Computed values

DFT-HSE06 run on wurtzite GaN, Zn_Ga-C_N pair finished: binding energy (positive if they attract) (C_N(0) + Zn_Ga(-1) → C_N–Zn_Ga(-1)) = 0.46 eV, binding energy (positive if they attract) (C_N(-1) + Zn_Ga(-1) → C_N–Zn_Ga(-2)) = -0.85 eV
DD-RSH-CAM run on K5Na3Mo4O16 [P1, triclinic], point defect K_Na, 1a site at (0.34, 0.67, 0.68) finished: transition level above valence band (+2/+1) = 1.83 eV, transition level below conduction band (+2/+1) = 6.62 eV, transition level above valence band (+1/0) = 2.72 eV, transition level below conduction band (+1/0) = 5.74 eV